Calculated properties

DFT (LDA) gives Mo_V^0 in MoS2Te2V (space group P3m1) (relative to the pure elements, supercell of 24 atoms) (remark: doubtful: it includes the strain energy of another functional's geometry) a formation energy E_f of 0.53 eV.